Calculated properties

r²SCAN+U+rVV10 gives vacancy-ordered double perovskite K2TiCl6 (Fm-3m) a density of 2.47 g/cm³ and an energy above the lowest-energy combination of other phases of -85 meV per atom. Experiment gives it a density of 2.4 g/cm³ (298 K).

r2SCAN meta-GGA gives monoclinic AlS (C2/m) a density of 2.11 g/cm³, an energy above the lowest-energy combination of other phases of 57 meV per atom and a cohesive energy of 4.25 eV atom⁻¹.

r2SCAN meta-GGA predicts that monoclinic Y2ThRu6 (C2/c) has a density of 10.43 g/cm³, a cohesive energy of 6.08 eV atom⁻¹ and a total density of states (TDOS) at EF of 0.90 per eV per atom.

r²SCAN+rVV10 gives K3SnBi2 (Cmcm) a density of 5.53 g/cm³, an energy above the lowest-energy combination of other phases of 135 meV per atom, a cohesive energy of 2.22 eV atom⁻¹ and a total density of states (TDOS) at EF of 0.54 per eV per atom.

r2SCAN meta-GGA gives orthorhombic Sn16O31 (Fmm2) a density of 6.85 g/cm³, an energy above the lowest-energy combination of other phases of 37 meV per atom and a cohesive energy of 4.80 eV atom⁻¹.

r2SCAN meta-GGA predicts that orthorhombic CdAl2S4 (Cmcm) has a density of 2.97 g/cm³, an energy above the lowest-energy combination of other phases of 39 meV per atom and a cohesive energy of 3.99 eV atom⁻¹. Experiment gives CdAl2S4 (thiogallate, I-4) a density of 3.06 g/cm³.

r²SCAN+rVV10 predicts that tetragonal CdSiSb2 (I-42d) has a density of 5.33 g/cm³, an energy above the lowest-energy combination of other phases of 79 meV per atom and a cohesive energy of 2.90 eV atom⁻¹.

r²SCAN+rVV10 gives orthorhombic YAlS3 (Ama2) a density of 2.78 g/cm³, an energy above the lowest-energy combination of other phases of 65 meV per atom and a cohesive energy of 5.26 eV atom⁻¹.

r2SCAN meta-GGA gives rhombohedral IrAlSi6 (R-3) a density of 4.95 g/cm³ and a cohesive energy of 5.01 eV atom⁻¹.

r2SCAN meta-GGA predicts that orthorhombic ScGaAs2 (Pmc2_1) has a density of 4.33 g/cm³, an energy above the lowest-energy combination of other phases of 326 meV per atom and a cohesive energy of 3.85 eV atom⁻¹.

r2SCAN meta-GGA gives tetragonal TaCu3 (P4/nmm) a density of 11.69 g/cm³, an energy above the lowest-energy combination of other phases of 48 meV per atom, a cohesive energy of 4.86 eV atom⁻¹ and a total density of states (TDOS) at EF of 0.42 per eV per atom.

r2SCAN meta-GGA gives orthorhombic Co2GaAs (Pmm2) a density of 8.04 g/cm³, an energy above the lowest-energy combination of other phases of 103 meV per atom, a cohesive energy of 3.90 eV atom⁻¹ and a total density of states (TDOS) at EF of 0.32 per eV per atom.

r2SCAN meta-GGA gives rhombohedral Ba3AuSn22 (R3m) a density of 5.83 g/cm³, a cohesive energy of 3.31 eV atom⁻¹ and a total density of states (TDOS) at EF of 0.392 per eV per atom.

r2SCAN meta-GGA gives orthorhombic In6Ga (Pbcm) a density of 7.01 g/cm³, a cohesive energy of 2.45 eV atom⁻¹ and a total density of states (TDOS) at EF of 0.41 per eV per atom.

r²SCAN+rVV10 gives tetragonal Al4SnGeTe2 (I-42m) a density of 4.08 g/cm³ and a cohesive energy of 3.62 eV atom⁻¹.

r2SCAN meta-GGA predicts that TiOF (Pmn21) has a density of 3.96 g/cm³, an energy above the lowest-energy combination of other phases of 34 meV per atom and a cohesive energy of 6.15 eV atom⁻¹. As measured, TiOF (rutile, P42/mnm) has a density of 4.22 g/cm³ (X-ray density, X-ray cell).

r²SCAN+rVV10 predicts that trigonal Ge3Se2S (P-3m1) has a density of 4.94 g/cm³, an energy above the lowest-energy combination of other phases of 19 meV per atom, a cohesive energy of 3.69 eV atom⁻¹ and a total density of states (TDOS) at EF of 0.07 per eV per atom.

r²SCAN+U gives triclinic MgVO3 (P-1) a density of 4.09 g/cm³ and an energy above the lowest-energy combination of other phases of 21 meV per atom.

r2SCAN meta-GGA gives Fe3Al4Si (P4/mmm) a density of 5.31 g/cm³, an energy above the lowest-energy combination of other phases of 38 meV per atom and a cohesive energy of 4.36 eV atom⁻¹.

r2SCAN meta-GGA gives monoclinic Cr2TiO5 (C2/c) a density of 4.76 g/cm³, an energy above the lowest-energy combination of other phases of 53 meV per atom and a cohesive energy of 5.95 eV atom⁻¹.

DFT (PBEsol) predicts that trigonal Pt3AuInBi2Te (P3m1) has a density of 13.47 g/cm³, an energy above the lowest-energy combination of other phases of 70 meV per atom and a total density of states (TDOS) at EF of 0.48 per eV per atom.

r²SCAN+rVV10 gives cubic BiSb4S8 (F-43m) a density of 4.35 g/cm³, an energy above the lowest-energy combination of other phases of 155 meV per atom, a cohesive energy of 3.13 eV atom⁻¹ and a total density of states (TDOS) at EF of 0.72 per eV per atom.

r2SCAN meta-GGA predicts that monoclinic Ni3PtSi4 (P2_1/m) has a density of 7.89 g/cm³, an energy above the lowest-energy combination of other phases of 6 meV per atom, a cohesive energy of 5.32 eV atom⁻¹ and a total density of states (TDOS) at EF of 0.27 per eV per atom.

r²SCAN+rVV10 gives orthorhombic SnTe (Pnma) a density of 6.32 g/cm³, an energy above the lowest-energy combination of other phases of 14 meV per atom and a cohesive energy of 3.22 eV atom⁻¹. Measurements on SnTe (Fm-3m) find a density of 6.445 g/cm³ (single crystal, 300 K) and a cohesive energy of 568 kJ/mol (heats of formation).